First-principles data

Q: What does harmonic transition-state theory on r2SCAN+rVV10//rev-vdW-DF2 give for dissociation of adsorbed SiHOC(CF₃)(CHC(CF₃)(O)) into adsorbed SiOC(CF₃)(CHC(CF₃)(O)) and an adsorbed H atom on the (100) surface of Rh (remark: the same calculation in rev-vdW-DF2 missed its lab check on barriers; further bonds break past the saddle)?
A: The log10 of the forward rate constant in s⁻¹ (200 °C) is 6.8, the log10 of the forward rate constant in s⁻¹ (300 °C) is 7.9, the log10 of the forward rate constant in s⁻¹ (400 °C) is 8.7 and the log10 of the backward rate constant in s⁻¹ (300 °C, per site at unit coverages) is 5.1.

Q: What does harmonic transition-state theory on optB88-vdW//rev-vdW-DF2 give for the elementary step CH₃CH(CH₃)OH* → CH₃CH(CH₃)O* + H* over Mo(110) in the presence of 1.7 adsorbed PhEt molecules per nm² (1.75 nm² cell, PhEt: ethylbenzene) (remark: the same calculation in rev-vdW-DF2 missed its lab check on clean surfaces' barriers; the search may have missed a lower arrangement of the layer; may be too fast, as any rise to the separated fragments isn't counted)?
A: The log10 of the forward rate constant in s⁻¹ (200 °C) is 11.6, the log10 of the forward rate constant in s⁻¹ (300 °C) is 11.9 and the log10 of the forward rate constant in s⁻¹ (400 °C) is 12.1.

Task: estimate the harmonic transition-state theory on r2SCAN+rVV10//rev-vdW-DF2 result for the formation of N(CH₃)₂* and NH₂* from (CH₃)₂NNH₂* on ruthenium (0001) precovered with CH₃ at an areal density of 5.9 × 10¹⁴ cm⁻² (surface cell area 1.02 nm²) (remark: the same calculation in rev-vdW-DF2 missed its lab check on clean surfaces' barriers; may be too fast, as any rise to the separated fragments isn't counted).
Answer: log10 of the forward rate constant in s⁻¹ (200 °C) 7.2, log10 of the forward rate constant in s⁻¹ (300 °C) 8.1 and log10 of the forward rate constant in s⁻¹ (400 °C) 8.7